Simulation summary

amorphous Ga0.6Hf0.4O1.03N0.44 on SiGe3
functional: dielectric-dependent PBE0
remark: a learned potential made the glass; this method failed its lab check
calculated dielectric film band gap (E<sub>g</sub>): 4.141 eV

InAs–a-BeO interface
functional: dielectric-dependent PBE0
remark: a learned potential made the glass; this method failed its lab check
calculated dielectric film band gap (E<sub>g</sub>): 8.335 eV

amorphous Y0.8Si0.2O1.6 on monolayer WSe2
functional: dielectric-dependent PBE0
remark: a learned potential made the glass; this method failed its lab check
calculated dielectric film band gap (E<sub>g</sub>): 6.271 eV

4H-SiC–a-Sc<sub>0.7</sub>Ti<sub>0.3</sub>O<sub>1.65</sub> interface
functional: dielectric-dependent PBE0
remark: a learned potential made the glass
calculated dielectric film band gap (E<sub>g</sub>): 5.246 eV

Si<sub>3</sub>Ge–a-P<sub>0.7</sub>Si<sub>0.3</sub>O<sub>2.35</sub> interface
functional: dielectric-dependent PBE0
remark: a learned potential made the glass; this method failed its lab check
calculated dielectric film band gap (E<sub>g</sub>): 9.708 eV

Ga<sub>2</sub>AsP–a-Ta<sub>0.9</sub>Sc<sub>0.1</sub>O<sub>2.4</sub> interface
functional: dielectric-dependent PBE0
remark: a learned potential made the glass; this method failed its lab check
calculated dielectric film band gap (E<sub>g</sub>): 5.574 eV

4H-SiC–a-Hf<sub>0.5</sub>La<sub>0.5</sub>O<sub>1.5</sub>N<sub>0.17</sub> interface
functional: dielectric-dependent PBE0
remark: a learned potential made the glass
calculated dielectric film band gap (E<sub>g</sub>): 4.925 eV

monolayer MoS<sub>2</sub>–a-Sc<sub>0.8</sub>Y<sub>0.2</sub>O<sub>1.5</sub> interface
functional: dielectric-dependent PBE0
remark: a learned potential made the glass; this method failed its lab check
calculated dielectric film band gap (E<sub>g</sub>): 5.954 eV

4H-SiC–a-Hf<sub>0.9</sub>Ga<sub>0.1</sub>O<sub>1.42</sub>N<sub>0.35</sub> interface
functional: dielectric-dependent PBE0
remark: a learned potential made the glass
calculated dielectric film band gap (E<sub>g</sub>): 4.746 eV

monolayer WS<sub>2</sub>–a-Sc<sub>0.5</sub>Ti<sub>0.5</sub>O<sub>1.27</sub>N<sub>0.32</sub> interface
functional: dielectric-dependent PBE0
remark: a learned potential made the glass; this method failed its lab check
calculated dielectric film band gap (E<sub>g</sub>): 4.006 eV

GaN–a-Ti<sub>0.8</sub>Hf<sub>0.2</sub>O<sub>2</sub> interface
functional: dielectric-dependent PBE0
remark: a learned potential made the glass
calculated dielectric film band gap (E<sub>g</sub>): 4.805 eV

InGaAs<sub>2</sub>–a-Ti<sub>0.8</sub>Al<sub>0.2</sub>O<sub>1.9</sub> interface
functional: dielectric-dependent PBE0
remark: a learned potential made the glass; this method failed its lab check
calculated dielectric film band gap (E<sub>g</sub>): 4.719 eV

4H-SiC–a-Ga<sub>0.9</sub>Sr<sub>0.1</sub>O<sub>1.45</sub> interface
functional: dielectric-dependent PBE0
remark: a learned potential made the glass
calculated dielectric film band gap (E<sub>g</sub>): 4.886 eV

Si–a-CaO interface
functional: dielectric-dependent PBE0
remark: a learned potential made the glass; this method failed its lab check
calculated dielectric film band gap (E<sub>g</sub>): 4.768 eV

amorphous B0.7Sc0.3O0.91N0.39 on 4H-SiC
functional: dielectric-dependent PBE0
remark: a learned potential made the glass
calculated dielectric film band gap (E<sub>g</sub>): 6.175 eV

4H-SiC–a-Nb<sub>0.7</sub>Mg<sub>0.3</sub>O<sub>2.05</sub> interface
functional: dielectric-dependent PBE0
remark: a learned potential made the glass
calculated dielectric film band gap (E<sub>g</sub>): 5.545 eV